First-principles data

A Si atom (bonded to 1 O at 1.66 Å and 3 Si at 2.33 to 2.47 Å; 1.4 Å from the defect's centre; 0.3 Å into the amorphous SiO2 from the interface) at an O vacancy (charge 0; 1.4 Å into the amorphous SiO2 from the interface) in a stack of SiO2 on Si(001) (model 2) was studied in PBEsol ΔSCF on HSE06 geometries (remark: atoms' shifts narrowly missed their lab check; one small model of the interface; the frozen core made Si's shifts 12% too large in test molecules), where its defect-induced shift in the Si 2p binding energy of the same atom equals -0.56 eV, its initial-state contribution to the Si 2p core-level shift relative to the same atom without the defect equals -0.24 eV and its final-state component of the Si 2p CLS vs. the same atom in the defect-free cell equals -0.32 eV.
Within scalar-relativistic CCSD(T), an isolated pair of neutral Zr and In atoms (lowest electronic state found, classical scattering by the repulsive part of the potential, by centre-of-mass energy) (remark: not checked against measurements; less sure, as one determinant describes the pair poorly) is found to have a MTCS at 100 eV of 5.28 Å².
Within ωB97M-V//ωB97X-D3(BJ), the gas-phase dissociation ScCl2Br⁻ → ScClBr⁻ + Cl (remark: not checked against measurements) is found to have a 0 K dissociation energy of 5.45 eV.
the gas-phase dissociative electron attachment e⁻ + HfOBr2 → HfOBr⁻ + Br was studied in PBE0-D3(BJ)//ωB97X-D3(BJ) (remark: not checked against measurements), where its thermochemical threshold at 0 K equals 2.45 eV.
Within DFT (r2SCAN), the rock-salt TiN(001) / Al-terminated θ-CuAl2(110) junction (written bottom/top, 12:5 surface unit cells matched, mismatch strain up to 2.2%, each crystal twisted by 16° from the previous one (close-packed rows)) (remark: an idealized interface; a lower structure may exist) is found to have an interlayer spacing (between the lower TiN and the upper CuAl2) of 2.08 Å, a d<sub>min</sub>(N–Al) between the lower TiN and the upper CuAl<sub>2</sub> of 1.89 Å, a d<sub>min</sub>(N–Cu) between the lower TiN and the upper CuAl<sub>2</sub> of 1.94 Å, a d<sub>min</sub>(Ti–Al) between the lower TiN and the upper CuAl<sub>2</sub> of 2.79 Å and a d<sub>min</sub>(Ti–Cu) between the lower TiN and the upper CuAl<sub>2</sub> of 2.61 Å.
An O atom (bonded to 3 In and 1 Zn; 3.58 Å from the defect) at interstitial H (charge +1; as a hydroxyl; nearest metals Zn at 2.2 Å, Ga at 2.5 Å, In at 2.7 Å, In at 2.7 Å and In at 2.7 Å) in amorphous In-Ga-Zn oxide (In:Ga:Zn = 5:1:3) was studied in DFT (r2SCAN) (remark: such values missed their lab check; a learned potential made the glass; the structure isn't a minimum in HSE06), where its nuclear quadrupole coupling constant C_Q of ¹⁷O equals -2.51 MHz and its EFG tensor asymmetry equals 0.33.
Within LAK on r2SCAN geometries, an O atom (bonded to 2 In and 1 Ga; 3.90 Å from the defect) at interstitial H (charge -1; as H on metal; nearest metals In at 1.8 Å, Ga at 1.9 Å, Zn at 3.3 Å, In at 3.4 Å and In at 3.4 Å) in amorphous In-Ga-Zn oxide (In:Ga:Zn = 2:2:1) (remark: such values missed their lab check; a learned potential made the glass; usually not the lowest form at this charge; includes a lasting rearrangement of the glass) is found to have a nuclear quadrupole coupling constant C_Q of ¹⁷O of 3.11 MHz.
Randomly distributed Ti_Al substitutional defects in Al<sub>2</sub>Ti (Cmmm, orthorhombic) (mean over directions with stationary atoms, defect-to-lattice-site ratio 6.2:100, or 9% of the aluminum positions) was studied in LDA + Kubo-Greenwood on PBEsol geometries (remark: not checked against measurements; run without spin, though such a defect may be magnetic), where its residual electrical resistivity equals 133 μΩ·cm and its residual electrical resistivity normalized by defect concentration equals 21 μΩ cm per % of sites.
Within DFT (r2SCAN), an O atom (neighbours Ga at 1.81 Å (which has 4 O), In at 2.01 Å (4 O), Zn at 2.02 Å (4 O); 1.88 Å from the defect) at an O vacancy (charge +2; the missing O was bonded to 2 In, 1 Ga and 1 Zn; nearest metals Ga at 2.1 Å, Zn at 2.4 Å, In at 2.4 Å, In at 2.6 Å and Ga at 3.2 Å) in amorphous indium gallium zinc oxide with an atomic ratio of In:Ga:Zn = 2:1:2 (remark: such values missed their lab check; a learned potential made the glass) is found to have a nuclear quadrupole coupling constant C_Q of ¹⁷O of 5.22 MHz and an EFG tensor asymmetry of 0.30.
Within LDA + Kubo-Greenwood on PBEsol geometries, randomly placed interstitial N atoms in W (Im-3m) (12.0 per 100 lattice sites, atoms at rest, averaged over directions) (remark: not checked against measurements; spin-orbit coupling, which is left out, would probably raise it) is found to have a residual electrical resistivity of 62.5 μΩ·cm and a residual electrical resistivity normalized by defect concentration of 5.2 μΩ cm per % of sites.
Within hybrid DFT (HSE06), a vacant oxygen site adjacent to nitrogen at the oxygen position (VO–NO) in alpha-aluminum oxide (ground-state configuration in each charge state) (remark: not checked against measurements) is found to have a lowest of the three principal elastic dipole components, charge -1, Fermi level pinned to the VBM (positive = lattice dilation) of -2.9 eV, an intermediate principal value of the elastic dipole tensor (positive = expansive) for charge state -1, Fermi level at the VBM of 3.3 eV and a highest principal component of the elastic dipole tensor, P<sub>max</sub> (charge state -1, Fermi level at the valence band maximum, positive for expansion of the host) of 8.5 eV.
Al substituting for Ni at the metastable form of the coincidence interface of NiAl(110) with N-terminated wurtzite AlN(000-1) (substituting on the most open Ni site, one antisite atom per 0.93 nm², matched at 8:11 surface cells, rotated by 12.4°, AlN strained by 3.7% and -2.7%) was studied in DFT (r2SCAN) (remark: not checked against measurements; an idealized interface, with no sites tried inside the AlN; the clean interface may be only metastable), where its energy change on moving the solute from a substitutional site in bulk NiAl to the segregation site equals -2.62 eV.
Within r2SCAN on r2SCAN+rVV10 geometries, a Zr atom (in C9H17N2Zr; bonded to 2 N and 5 C, and to O of the surface) of reacted ZrCp(NMe2)3 (split into C9H17N2Zr (on O and Zn) and C2H6N (on Ga)) on bare amorphous InGaZnO4 (coverage 0.86 per nm²) (remark: one small patch, and a learned potential made the glass; other products may be lower) is found to have a Bader charge on Zr in the ground state of 2.35 e.
Within harmonic transition-state theory on optB88-vdW//rev-vdW-DF2, Ir(C<sub>2</sub>H<sub>5</sub>)(CO)<sub>3</sub>* dissociation into Ir(CO)<sub>3</sub>* and C<sub>2</sub>H<sub>5</sub>* on Ir(111) (remark: the same calculation in rev-vdW-DF2 missed its lab check on barriers; the barrier may be far too high, as the path may not begin at the reactant's lowest pose) is found to have a lg(k<sub>rev</sub>/s⁻¹) at 300 °C, site-normalised, unit coverages of -0.7.
Within DFT (r2SCAN), an O atom (of a hydroxyl; neighbours Ga at 1.90 Å (which has 4 O), Ga at 1.90 Å (4 O); H at 1.002 Å; 1.0 Å from the defect) at an O vacancy holding two H (charge +2; as one H on metal and a hydroxyl; the missing O was bonded to 1 In and 2 Ga; nearest metals In at 2.0 Å, Ga at 2.2 Å, Ga at 2.2 Å, Ga at 3.2 Å and In at 3.3 Å) in amorphous InGaO_x (In/Ga = 1/1) (remark: not checked against measurements; a learned potential made the glass; the structure isn't a minimum in HSE06; without the cell's charged background, about 0.2 eV higher per unit of positive charge; with the core hole its sign may differ) is found to have an initial-state contribution to the O 1s binding energy shift from the average over O atoms in the defect-free film of 0.92 eV and a defect-induced initial-state shift in the O 1s binding energy of the same atom of 1.53 eV.
The reaction N-[C3H7Cl2Si]* + Hf(NMe2)4 → N-Hf(NMe2)3* + [C3H7Cl2Si]NMe2 (Hf(NMe2)4 = tetrakis(dimethylamido)hafnium) at a full inhibitor layer of trichloro(propyl)silane (bound by Si(nPr)Cl3 + H* → SiC3H7Cl2* + HCl; 2.6 per nm²), less one molecule per cell, on amorphous Si3N4 with 4.3 NH2 and 4.3 NH per nm² (1.16 nm² cell, gas at 10 Pa) was studied in transition-state theory on HSE06-D3(BJ)//r2SCAN+rVV10 (remark: not checked against measurements; a higher saddle may lie on the way; from a constrained structure, not a true saddle; its edge-sharing tetrahedra may be unusually reactive; one patch of a glass that a learned potential made; the separated products may be too high; the slab has a lower form; with estimated vibrations), where its common logarithm of the net per-site reaction rate in s⁻¹ at 150 °C, competition from other reactions ignored equals -34.2, its common logarithm of the net per-site reaction rate in s⁻¹ at 250 °C, competition from other reactions ignored equals -29.0 and its common logarithm of the net per-site reaction rate in s⁻¹ at 350 °C, competition from other reactions ignored equals -25.4.